Simulation summary

At the MACE-MPA-0 (machine-learned potential) level, B20 OsSi (-2% (111) biaxial strain) (remark: without LO-TO splitting) shows a top zone-centre optical mode of 435 1/cm.